DFT results

Compound & Space group & System & Method & Remark & Result & measured \\
\hline
zinc aluminate spinel & Fd-3m & -1.6% equibiaxial strain in (001) & PBE & doubtful: the differences between the cells may be largely numerical noise or rounding & hole conductivity effective mass (directional harmonic mean) 0.899 m₀ & - \\
tetragonal titanium dioxide & P4_2/nmc & same cell size and shape as HfO2 & GW (G0W0 from PBE) & - & calculated E_gap 2.97 eV & unstrained TiO2 (tetragonal): band gap 3.1 eV \\
orthorhombic FeMnPdNi & Pmmm & - & MACE-MPA-0 (machine-learned potential) & - & atomic volume 13.2 Å3/atom & - \\
fluorite-type SiO2 & Fm-3m & - & MS2 & doubtful: it includes the strain energy of another functional's geometry & heat of formation -1.68 eV atom⁻¹ & SiO2 (cristobalite): formation enthalpy -909.5 kJ/mol, or -3.142 eV/atom (298 K, marked uncertain) \\
tetragonal Li2SnWO6 & P4/m & at 2.5 gigapascals & HSE06 & - & calculated E_gap 3.52 eV & - \\
tetragonal Ca2ZnO2Cl2 & I4/mmm & at 5 gigapascals & PBEsol & without LO-TO splitting & highest-frequency Γ mode without LO–TO splitting 643 cm^-1 & - \\
monoclinic Al2B4N5As & Cm & - & rev-vdW-DF2 & doubtful: the cells may differ in a second way, such as a distortion that only some of them made, so their differences needn't come from the stated change & heat of formation -0.68 eV atom⁻¹ & - \\
monoclinic Co2Ni2GeSi3 & Pm & -0.5% equibiaxial strain in (001) & vdW-DF & - & electronic density of states near the Fermi level (within about 0.2 eV) 0.420 states/eV per atom; total energy per atom referenced to zero strain 0.487 meV per atom; direction-averaged in-plane stress σ_ip (positive for tension) -1.379 GPa & - \\